Computed values

the gas-phase dissociative electron attachment e⁻ + GeMe2(tBu) → GeMe2⁻ + tBu by B2GP-PLYP-D3(BJ)//ωB97X-D3(BJ) (remark: not checked against measurements) -> thermochemical threshold energy at 0 K 1.27 eV
gas-phase ion-pair process e⁻ + PH2(NH2) → PH2⁺ + NH2⁻ + e⁻ by ωB97M-V//ωB97X-D3(BJ) (remark: not checked against measurements) -> thermochemical threshold energy at 0 K 12.28 eV
the gas-phase ion-pair formation e⁻ + SeF5 → SeF4⁺ + F⁻ + e⁻ by ωB97M-V//ωB97X-D3(BJ) (remark: not checked against measurements) -> thermochemical threshold energy at 0 K 10.27 eV
gas-phase dissociative ionization e⁻ + Mo(NtBu)2Br2 → Mo(NtBu)2Br + Br⁺ + 2 e⁻ by ωB97M-V//ωB97X-D3(BJ) (remark: not checked against measurements) -> thermochemical threshold energy at 0 K 15.16 eV
SO2(OH)⁺ formation from gas-phase SO(OH)2 (e⁻ + SO(OH)2 → SO2(OH)⁺ + H + 2e⁻), parent molecule: sulfurous acid by PBE0-D3(BJ)//ωB97X-D3(BJ) (remark: not checked against measurements) -> thermochemical threshold energy at 0 K 13.18 eV
gas-phase dissociative electron attachment e⁻ + Cu(acac)(PH3) → Cu(PH3)⁻ (as loosely held pieces) + acac, acac: acetylacetonato by B2GP-PLYP-D3(BJ)//ωB97X-D3(BJ) (remark: not checked against measurements) -> thermochemical threshold energy at 0 K 3.80 eV
gas-phase AsH⁺ production via e⁻ + AsH(CF3) → AsH⁺ + CF3 + 2e⁻ by ωB97M-V//ωB97X-D3(BJ) (remark: not checked against measurements) -> thermochemical threshold energy at 0 K 12.01 eV
gas-phase dissociative ionization e⁻ + Rh(EtCp)(C2H4)2 → Rh(C2H4)2 + EtCp⁺ + 2 e⁻ by ωB97M-V//ωB97X-D3(BJ) (remark: not checked against measurements; a ground state's spin is unsure) -> thermochemical threshold energy at 0 K 11.27 eV
dissociative electron attachment to gas-phase SiHFBrI yielding SiFBrI⁻ + H by B2GP-PLYP-D3(BJ)//ωB97X-D3(BJ) (remark: not checked against measurements) -> thermochemical threshold energy at 0 K 0.73 eV
gas-phase ion-pair formation e⁻ + WO2(OiPr)2 → WO(OiPr)2⁺ + O⁻ + e⁻ by PBE0-D3(BJ)//ωB97X-D3(BJ) (remark: not checked against measurements) -> thermochemical threshold energy at 0 K 12.39 eV
gas-phase dissociative ionization e⁻ + Ta(NEtMe)2 → Ta(NEtMe) + NEtMe⁺ (rearranged) + 2 e⁻ by ωB97M-V//ωB97X-D3(BJ) (remark: not checked against measurements) -> thermochemical threshold energy at 0 K 9.11 eV
the gas-phase dissociative electron attachment e⁻ + Te(SiMe3)F → TeF + SiMe3⁻ by CCSD(T)//ωB97X-D3(BJ) (remark: not checked against measurements) -> thermochemical threshold energy at 0 K 1.90 eV
gas-phase dissociative electron attachment e⁻ + InMe(acac) → In(acac) + CH3⁻, acac: acetylacetonato by PBE0-D3(BJ)//ωB97X-D3(BJ) (remark: not checked against measurements) -> thermochemical threshold energy at 0 K 0.81 eV
gas-phase dissociative ionization e⁻ + GaMe2(NMe3) → GaMe(NMe3)⁺ + CH3 + 2 e⁻ by B2GP-PLYP-D3(BJ)//ωB97X-D3(BJ) (remark: not checked against measurements) -> thermochemical threshold energy at 0 K 7.94 eV
MgCl⁺ formation from gas-phase MgFCl (e⁻ + MgFCl → MgCl⁺ + F + 2e⁻) by PBE0-D3(BJ)//ωB97X-D3(BJ) (remark: not checked against measurements) -> thermochemical threshold energy at 0 K 13.54 eV
CF3CHF⁺ formation from gas-phase CH2FCF3 (e⁻ + CH2FCF3 → CF3CHF⁺ + H + 2e⁻), parent molecule: 1,1,1,2-tetrafluoroethane by CCSD(T)//ωB97X-D3(BJ) -> thermochemical threshold energy at 0 K 13.96 eV
gas-phase dissociative ionization e⁻ + ZnMe(O2CH) → Zn(O2CH)⁺ + CH3 + 2 e⁻ by CCSD(T)//ωB97X-D3(BJ) (remark: not checked against measurements) -> thermochemical threshold energy at 0 K 11.44 eV
O2CH-loss channel giving rearranged [Ir(O2CH)]⁻ in gas-phase DEA to Ir(O2CH)2 by B2GP-PLYP-D3(BJ)//ωB97X-D3(BJ) (remark: not checked against measurements; a ground state's spin is unsure; spin-contaminated) -> thermochemical threshold energy at 0 K 3.18 eV
the gas-phase dissociative ionization e⁻ + SiMe2(NH2) → SiMe2⁺ + NH2 + 2 e⁻ by PBE0-D3(BJ)//ωB97X-D3(BJ) (remark: not checked against measurements) -> thermochemical threshold energy at 0 K 11.10 eV
the gas-phase ion-pair formation e⁻ + TiF4(OH2) → TiF3(OH2)⁺ + F⁻ + e⁻ by ωB97M-V//ωB97X-D3(BJ) (remark: not checked against measurements) -> thermochemical threshold energy at 0 K 9.60 eV
gas-phase ion-pair formation e⁻ + GeMe2(SiH3) → GeMe2⁺ + SiH3⁻ + e⁻ by PBE0-D3(BJ)//ωB97X-D3(BJ) (remark: not checked against measurements) -> thermochemical threshold energy at 0 K 8.42 eV
Cl⁻ + TaF2Cl2⁺ ion-pair channel of gas-phase TaF2Cl3 under electron impact by B2GP-PLYP-D3(BJ)//ωB97X-D3(BJ) (remark: not checked against measurements) -> thermochemical threshold energy at 0 K 7.87 eV
gas-phase dissociative electron attachment e⁻ + α-terpinene → C9H13⁻ (SMILES C[CH]C1=CC=C(C)CC1) + CH3, parent molecule: 1-isopropyl-4-methyl-1,3-cyclohexadiene by PBE0-D3(BJ)//ωB97X-D3(BJ) (remark: not checked against measurements) -> thermochemical threshold energy at 0 K 2.08 eV
gas-phase dissociative ionization e⁻ + GaMe2(SiCl3) → GaMe(SiCl3)⁺ + CH3 + 2 e⁻ by ωB97M-V//ωB97X-D3(BJ) (remark: not checked against measurements) -> thermochemical threshold energy at 0 K 9.60 eV
gas-phase dissociative electron attachment e⁻ + GeMe3(OAc) → GeMe2(OAc)⁻ + CH3 by B2GP-PLYP-D3(BJ)//ωB97X-D3(BJ) (remark: not checked against measurements) -> thermochemical threshold energy at 0 K 1.57 eV
gas-phase reaction e + IrHCl → IrCl + H⁺ + 2e by B2GP-PLYP-D3(BJ)//ωB97X-D3(BJ) (remark: not checked against measurements) -> thermochemical threshold energy at 0 K 16.40 eV
gas-phase dissociative electron attachment e⁻ + Ti(OiPr)4 → Ti(OiPr)3 + OiPr⁻ by B2GP-PLYP-D3(BJ)//ωB97X-D3(BJ) (remark: not checked against measurements) -> thermochemical threshold energy at 0 K 2.58 eV
Cl⁻ + TeO⁺ ion-pair channel of gas-phase TeOCl under electron impact by PBE0-D3(BJ)//ωB97X-D3(BJ) (remark: not checked against measurements) -> thermochemical threshold energy at 0 K 8.52 eV
AlH2(NH3)⁺ formation from gas-phase AlH3(NH3) (e⁻ + AlH3(NH3) → AlH2(NH3)⁺ + H + 2e⁻) by PBE0-D3(BJ)//ωB97X-D3(BJ) (remark: not checked against measurements) -> thermochemical threshold energy at 0 K 9.16 eV
gas-phase dissociative ionization e⁻ + BH2(SMe) → BH2 + SMe⁺ + 2 e⁻ by ωB97M-V//ωB97X-D3(BJ) (remark: not checked against measurements) -> thermochemical threshold energy at 0 K 14.01 eV
gas-phase dissociative ionization e⁻ + NiH(dmap) → NiH + dmap⁺ (rearranged) + 2 e⁻, dmap: 1-dimethylamino-2-propoxo by ωB97M-V//ωB97X-D3(BJ) (remark: not checked against measurements) -> thermochemical threshold energy at 0 K 8.38 eV
the gas-phase ion-pair formation e⁻ + NO3 → NO2⁺ + O⁻ + e⁻, parent molecule: the neutral radical of the nitrato ligand by B2GP-PLYP-D3(BJ)//ωB97X-D3(BJ) (remark: not checked against measurements) -> thermochemical threshold energy at 0 K 10.02 eV